First-principles data

| crystal | method | remark | thermochemical threshold energy at 0 K [eV] |
|---|---|---|---|
| gas-phase dissociative ionization e⁻ + Si(SiMe3)Cl2 → Si(SiMe3)Cl⁺ + Cl + 2 e⁻ | ωB97M-V//ωB97X-D3(BJ) | not checked against measurements | 11.00 |